Calculated properties

[PBE] GaAlP2 [R3m]: G_Hill = 49.07 GPa, Young's modulus (Voigt–Reuss–Hill average) = 122.1 GPa, elastic stiffness constant C11 = 153.8 GPa, elastic stiffness constant C12 = 47.29 GPa, elastic stiffness constant C13 = 37.85 GPa
[PBE] Na2Li2TeSe [R3m, no. 160]: direction-averaged hole mass m_h (harmonic mean) = 0.627 mₑ, G_Hill = 9.11 GPa, Young's modulus (Voigt–Reuss–Hill average) = 24.37 GPa, elastic stiffness constant C11 = 35.13 GPa, elastic stiffness constant C12 = 20.53 GPa
[PBEsol] α-NaAlO2 [R-3m, no. 166]: bulk modulus K = 135 GPa
[LDA] CrZrCN [P4/mmm, no. 123]: net magnetization = 0.5 μB per atom